Computed values

When ordered KCaAs₀.₅P₀.₅ (No. 99) is calculated with MACE-MPA-0 (machine-learned potential), the average volume per atom is 31.9 Å³/atom.

When GeSb₂Te₄ (No. 166) is calculated with DFT (PBEsol), the average volume per atom is 28.9 Å³/atom.

We ran r2SCAN+D3(BJ) on ordered BaPt₂As₀.₂₅P₀.₇₅ (No. 21) and found that its average volume per atom is 26.2 Å³/atom.

We ran DFT (PBEsol) on ordered PbSe₀.₃₇₅Te₀.₆₂₅ (No. 10) and found that its average volume per atom is 31.5 Å³/atom.